DFT results

formula & symmetry & case & theory & remark & result & observed \\
\hline
trigonal SrMnTeO$_{6}$ & P312 & - & r2SCAN+rVV10 & - & reciprocal of the direction-averaged inverse hole effective mass 2.736 m0; maximum local spin moment 2.629 μ_B & - \\
hexagonal KSnAs & P6$_{3}$mc & - & WC & - & reciprocal of the direction-averaged inverse hole effective mass 0.312 m0 & - \\
monoclinic Sr$_{2}$SiS$_{4}$ & P2$_{1}$/m & - & optB88-vdW & - & reciprocal of the direction-averaged inverse hole effective mass 0.773 m0 & - \\
tetragonal CsRbWO$_{4}$ & I$\bar{4}$ & constrained to the CsRbOsO$_{4}$ lattice & SCAN+rVV10 & doubtful & reciprocal of the direction-averaged inverse hole effective mass 5.266 m0 & - \\
CuPN2 & I-42d & -0.8% biaxial strain in the (100) plane & HSE & doubtful & reciprocal of the direction-averaged inverse hole effective mass 1.602 m0 & - \\
monoclinic FePSe & P2$_{1}$/c & uniaxially strained by +1.5% along [001], zero transverse strain & GGA-PBEsol & doubtful: the gap is so narrow that the bands may be inverted & reciprocal of the direction-averaged inverse hole effective mass 0.926 m0 & - \\
rhombohedral CaIn$_{2}$SnO$_{6}$ & R$\bar{3}$ & - & GGA-PBEsol & doubtful & reciprocal of the direction-averaged inverse hole effective mass 1.776 m0 & - \\
HgIn4P4Se & R3m & - & EV93 & - & reciprocal of the direction-averaged inverse hole effective mass 0.209 m0 & - \\
orthorhombic Si$_{2}$CN$_{4}$ & Aea2 & -4.5% isotropic strain within the (010) plane & GGA-PBEsol & doubtful & reciprocal of the direction-averaged inverse hole effective mass 1.793 m0 & - \\
orthorhombic KCO$_{2}$H & Cmcm & +1% isotropic strain within the (100) plane & GGA-PBEsol & - & reciprocal of the direction-averaged inverse hole effective mass 2.216 m0; median of the optical transition energies 11.83 eV; total energy per atom referenced to zero strain 0.088 meV atom⁻¹; mean in-plane stress σ$_{∥}$ (positive = tensile) 0.325 GPa & - \\
triclinic ordered Zn$_{0.4}$Cd$_{0.6}$Se$_{0.1}$S$_{0.1}$Te$_{0.8}$ & P1 & +1% isotropic strain within the (001) plane & GGA-PBEsol & - & reciprocal of the direction-averaged inverse hole effective mass 0.168 m0; total energy per atom referenced to zero strain 1.022 meV atom⁻¹; mean in-plane stress σ$_{∥}$ (positive = tensile) 0.620 GPa & - \\
hexagonal MoSe$_{2}$ (molybdenum(IV) selenide) & P$\bar{6}$m2 & - & rev-vdW-DF2 & - & reciprocal of the direction-averaged inverse hole effective mass 1.127 m0 & MoSe2 (phase not stated): hole mass 0.75 m_e (monolayer, spin-resolved, heavier of two spin-split valence bands) \\
rhombohedral Lu$_{3}$AlO$_{6}$ & R3 & under 9 GPa & GGA-PBEsol & doubtful & reciprocal of the direction-averaged inverse hole effective mass 1.350 m0 & - \\
monoclinic Cu$_{2}$ZnGa$_{2}$S$_{5}$ & Cm & (010)-plane biaxial strain: +2.4%, cell clamped out of plane & r²SCAN & - & reciprocal of the direction-averaged inverse hole effective mass 0.834 m0; total energy per atom referenced to zero strain 12.27 meV atom⁻¹; mean in-plane stress σ$_{∥}$ (positive = tensile) 4.230 GPa & - \\
tetragonal BaHfN$_{2}$ & P4/nmm & - & GGA-PBEsol & doubtful & reciprocal of the direction-averaged inverse hole effective mass 0.855 m0 & - \\
rhombohedral Pb$_{3}$CdSe$_{2}$Te$_{2}$ & R$\bar{3}$m & (11$\bar{2}$0)-plane biaxial strain: +1.5%, cell clamped out of plane & GGA-PBEsol & - & reciprocal of the direction-averaged inverse hole effective mass 0.395 m0; total energy per atom referenced to zero strain 4.263 meV atom⁻¹; mean in-plane stress σ$_{∥}$ (positive = tensile) 1.579 GPa & - \\